Computed values

## ordered GaP<sub>0.5</sub>As<sub>0.5</sub> (R3m)
DFT-PBEsol results
E<sub>f</sub>: -0.35 eV per atom

## CaC<sub>2</sub> (P-1), P-1 configuration 1 prior to optimization
DFT (LDA) results
E<sub>f</sub>: 0.10 eV per atom
lab value: CaC2 (C11, I4/mmm): formation enthalpy = -59.8 kJ/mol (298 K)

## ordered Zr<sub>0.5</sub>Ti<sub>0.5</sub>Ni (Pm)
AM05 results
remark: doubtful: it includes the strain energy of another functional's geometry
E<sub>f</sub>: -0.40 eV per atom

## Ta<sub>2</sub>O<sub>5</sub> (Cmmm)
rSCAN results
remark: doubtful: it includes the strain energy of another functional's geometry
E<sub>f</sub>: -3.12 eV per atom
lab value: Ta2O5 (phase not stated): formation enthalpy = -486 kcal/mol (298 K)

## MnZn3 (P63/mmc)
DFT-PBE results
E<sub>f</sub>: -0.01 eV per atom

## ordered Hf<sub>0.25</sub>Ti<sub>0.75</sub>O<sub>2</sub> (I-42m)
DFT-PBEsol results
E<sub>f</sub>: -3.21 eV per atom

## AgInI<sub>4</sub> (R-3m)
MACE-MPA-0 (machine-learned potential) results
remark: doubtful: it includes the strain energy of another functional's geometry
E<sub>f</sub>: -0.41 eV per atom

## Heusler ScCu<sub>2</sub>In (Fm-3m)
DFT (r2SCAN) results
remark: doubtful: it includes the strain energy of another functional's geometry
E<sub>f</sub>: -0.36 eV per atom

## GaAlNSb (Pm)
DFT-PBE results
E<sub>f</sub>: -0.19 eV per atom

## Au<sub>2</sub>AgSn (P-6m2)
BLYP results
E<sub>f</sub>: -0.09 eV per atom

## Ga3AlB2N6 (Cm)
MACE-MPA-0 (machine-learned potential) results
E<sub>f</sub>: -0.63 eV per atom

## defect chalcopyrite CdGa<sub>2</sub>S<sub>4</sub>
DFT (r2SCAN) results
remark: doubtful: it includes the strain energy of another functional's geometry
E<sub>f</sub>: -0.84 eV per atom

## HfSn2S2Se4 (P3m1)
DFT (LDA) results
remark: doubtful: it includes the strain energy of another functional's geometry
E<sub>f</sub>: -0.75 eV per atom

## InScO<sub>3</sub> (P2/m)
SevenNet-0 (machine-learned potential) results
E<sub>f</sub>: -2.44 eV per atom

## Au<sub>2</sub>PdPbO<sub>4</sub> (I-4m2)
DFT (LDA) results
remark: doubtful: it includes the strain energy of another functional's geometry
E<sub>f</sub>: -0.32 eV per atom

## BiTaO<sub>4</sub> (Cmmm)
DFT (r2SCAN) results
remark: doubtful: it includes the strain energy of another functional's geometry
E<sub>f</sub>: -2.28 eV per atom

## In<sub>2</sub>B<sub>2</sub>N<sub>3</sub>Sb (Amm2)
PET-OMAD-S (machine-learned potential) results
remark: doubtful: it relaxed to a cell whose proportions differ from the given one's by over 8%
E<sub>f</sub>: 0.23 eV per atom

## CdMgSTe (P3m1)
DFT-PBE results
remark: doubtful: it includes the strain energy of another functional's geometry
E<sub>f</sub>: -0.75 eV per atom

## monoclinic Cu2GeS3 (Cc)
DFT-PBEsol results
remark: doubtful: it includes the strain energy of another functional's geometry
E<sub>f</sub>: -0.35 eV per atom
lab value: formation enthalpy = -226 kJ/mol (298 K, EMF)

## CuGaAsCl (I2<sub>1</sub>2<sub>1</sub>2<sub>1</sub>)
PET-OMAD-S (machine-learned potential) results
E<sub>f</sub>: -0.24 eV per atom

## Cd₂AsBr (P3m1)
PET-OMat-S+D3(BJ) (machine-learned potential) results
E<sub>f</sub>: -0.33 eV per atom

## Ag<sub>9</sub>InGeBi (P3m1)
AM05 results
E<sub>f</sub>: 0.04 eV per atom

## Cd<sub>3</sub>BiPAs<sub>2</sub> (P-6m2)
DFT-PBE results
E<sub>f</sub>: 0.07 eV per atom

## Hf<sub>6</sub>ZrTaN<sub>8</sub> (Fmm2)
MACE-MPA-0 (machine-learned potential) results
E<sub>f</sub>: -1.68 eV per atom

## BaNi<sub>2</sub>As<sub>2</sub> (C2/m)
PET-OMat-S (machine-learned potential) results
E<sub>f</sub>: -0.64 eV per atom

## TiMoH (Cm)
DFT-PBE results
E<sub>f</sub>: -0.13 eV per atom

## HfZrTa<sub>2</sub>Si<sub>4</sub> (Pmm2)
DFT-PBEsol results
E<sub>f</sub>: -0.45 eV per atom

## InBNSb (Pmm2)
DFT-PBE results
E<sub>f</sub>: 0.06 eV per atom

## Bi<sub>2</sub>O<sub>2</sub>S (I4/mmm)
SevenNet-0 (machine-learned potential) results
E<sub>f</sub>: -0.99 eV per atom

## HfCoSi (F-43m)
MS2 results
E<sub>f</sub>: -0.49 eV per atom

## PrNi<sub>2</sub>BGe (Cmcm)
DFT-PBE results
E<sub>f</sub>: -0.41 eV per atom

## spinel NiCo<sub>2</sub>S<sub>4</sub>
PET-OMat-S (machine-learned potential) results
E<sub>f</sub>: -0.47 eV per atom